Computed values

According to r2SCAN, RhCaAsO6 (No. 163) has a Curie point temperature of 139 K, a magnetic transition temperature from mean-field theory (MFT) of 273 K, a paramagnetic Curie temperature θp of 273 K, a total magnon bandwidth W_mag of 113 meV, a spin-wave exchange stiffness D of 105 meV Å² and a micromagnetic exchange constant of 0.77 pJ/m.
At the r2SCAN level, Sc2Sb (No. 139) shows a Curie point temperature of 274 K, a magnetic transition temperature from mean-field theory (MFT) of 542 K, a paramagnetic Curie temperature θp of 509 K and a total magnon bandwidth W_mag of 1020 meV.